We ran DFT-PBEsol on HfTiNi (space group Pnma) and found that its theoretical band gap is 0.00 eV. We ran DFT-HSE06 on the neutral point defect Ta_{Nb} (site 1 of 2) in Ta4Nb2C3 (space group P3m1) (36 atoms/cell) and found that its near-Fermi-level density of states (DOS, window half-width ≈ 0.4 eV) is 0.221 states/eV per atom. When CoCuSn2 (space group P-6m2) is calculated with DFT-r2SCAN, the C33 is 177.2 GPa, the C44 is 71.14 GPa, the νH is 0.311, the polycrystalline longitudinal sound velocity is 4.556 km s⁻¹, the shear sound speed (polycrystalline) is 2.386 km s⁻¹ and the Debye characteristic temperature from elastic data is 305.7 K. We ran SG4 on LaIrSn(10-10) (space group P-62m) (6.4 Å slab) and found that its work function Φ is 2.40 eV.